Simulation summary

orthorhombic AuSbSe (space group Pmn21) by r2SCAN+rVV10 → imaginary part of the interband dielectric function at 0.5 eV 5.3, imaginary part of the interband dielectric function at 0.75 eV 8.2, imaginary part of the interband dielectric function at 1 eV 14, imaginary part of the interband dielectric function at 1.25 eV 21, imaginary part of the interband dielectric function at 1.5 eV 30, imaginary part of the interband dielectric function at 2 eV 18
MgAu12In3 (space group P4/mmm) by DFT-r2SCAN → imaginary part of the interband dielectric function at 3 eV 7.2, imaginary part of the interband dielectric function at 5 eV 4.7
tetragonal Rh2HfMg (space group P4/mmm) by DFT-r2SCAN → imaginary part of the interband dielectric function at 3 eV 11, imaginary part of the interband dielectric function at 5 eV 14
Sr3Pd2Bi3 (space group Cmcm) by r2SCAN+rVV10 → imaginary part of the interband dielectric function at 3 eV 11, imaginary part of the interband dielectric function at 5 eV 7.1